First-principles data

compound  space group  method  result
Cs3S8Sc3Zr  R-3m  r2SCAN+rVV10  EFG Vzz (Cs) -18.1 ×10²¹ V/m²; η of the EFG at Cs 0.49; magnitude of e²qQ/h at the Cs site 1.50 MHz; highest nuclear quadrupole resonance frequency of cesium 0.314 MHz; EFG Vzz (Sc) -0.65 ×10²¹ V/m²; η of the EFG at Sc 0.44
L12-ordered Au3Cu  -  r²SCAN  EFG Vzz (Cu) 0.00 ×10²¹ V/m²